Calculated properties

We ran r²SCAN+rVV10 on SnTl2TeSe (P2_1/m) and found that its ρ × λ (worst axis) is 461 ×10⁻¹⁶ Ω m².